First-principles data

Q: What does PBEsol give for Fe incorporated on the Ni sublattice in CoNi$_2$Sn$_4$ (space group R$\bar{3}$m) (1 in 8)?
A: The energy of substitution is 0.83 eV.

Q: What does PBEsol give for Ga incorporated on the Ge sublattice (next to 4 Co, 1 Pd and 4 Pt) in PdPtCo$_2$Ge$_2$ (space group P4mm) (1 in 8)?
A: The energy of substitution is 0.18 eV.

Q: What does r²SCAN+SOC give for Si incorporated on the C sublattice (next to 4 Mo and 2 W) in WMoC$_2$ (space group Imm2) (1 in 16) (remark: doubtful: it includes the strain energy of another functional's geometry)?
A: The energy of substitution is 3.07 eV.

Task: estimate the PET-OMat-S (machine-learned potential) result for Ir substituting for Ti in cubic SrTiO3 (space group Pm-3m) (1 in 8).
Answer: energy of substitution 7.50 eV

Task: estimate the PBEsol result for Sb incorporated on the Si sublattice in SrTiSi$_2$O$_7$ (space group Cmcm) (1 in 8).
Answer: energy of substitution 6.29 eV

Task: estimate the SCAN result for S substituting for O in Li2O (space group P42/mnm) (1 in 8) (remark: doubtful: it includes the strain energy of another functional's geometry).
Answer: energy of substitution 2.60 eV

Task: estimate the AM05 result for Pb incorporated on the Ga sublattice in RhCoZnGa (space group F$\bar{4}$3m) (1 in 8) (remark: doubtful: it includes the strain energy of another functional's geometry).
Answer: energy of substitution 2.15 eV

Q: What does optB88-vdW give for Ga incorporated on the Ge sublattice (site 3 of 3) in Sn$_3$Ge$_3$Se$_2$Te$_4$ (space group P1) (1 in 6) (remark: doubtful: it includes the strain energy of another functional's geometry)?
A: The energy of substitution is -0.08 eV.